Within r²SCAN+SOC, Co$_{2}$RhNi$_{3}$Mg$_{6}$ (space group Immm, No. 71) is found to have a density of states within about 0.4 eV of the Fermi level of 0.644 states/eV per atom.

Ca2La4Pb2ON (space group I4/mmm) (on the lattice of Ca2La4Sn2ON) was studied in PBEsol, where its theoretical band gap equals 0.00 eV.

AlB (space group R-3m, No. 166) was studied in PET-OMAD-S (machine-learned potential), where its bulk modulus equals 135 GPa.

Within TM, MgCd$_{2}$Te$_{3}$ (space group Cmc2$_{1}$, No. 36) is found to have a volume of 34.0 Å³ per atom.

Li2BaS2 (space group P-3m1) was studied in r²SCAN+D3(BJ), where its energy of formation equals -1.89 eV per atom.

Within r2SCAN, ordered K$_{0.5}$Na$_{0.5}$ZnP (space group P-3m1, No. 164) is found to have a mean electron mass of 0.18 electron masses.

Within r²SCAN+D3(BJ), Al$_{2}$Sn$_{2}$Si$_{2}$O$_{11}$ (space group P-1, No. 2) (remark: doubtful: the cell and its end members may not have kept one structure) is found to have an energy of mixing from Al2Si4O11 and Al2Sn4O11 in the P-1 structure of 147.0 meV/atom.

Within r2SCAN, KTaF$_{6}$ (potassium hexafluorotantalate) (space group R-3, No. 148) (in the TlTaF$_{6}$ lattice) is found to have a static permittivity of 4.2.

K2Li2TeSe (space group Pmc21) was studied in PBEsol, where its bulk modulus equals 23 GPa.

Ti$_{2}$ZrS$_{4}$Se$_{2}$ (space group P3m1, No. 156) was studied in r²SCAN+D3(BJ), where its lowest optical phonon at the zone centre (negative if imaginary) equals 26.04 cm⁻¹.

MnGe$_{4}$SSe$_{4}$ (space group R3m, No. 160) was studied in HSE06 (remark: not the ground state), where its volume equals 22.2 Å³ per atom.

cubic titanium trialuminide was studied in WC, where its density of states within about 0.2 eV of the Fermi level equals 0.593 states/eV per atom and its mean Fermi velocity equals 5.180 10⁵ m/s.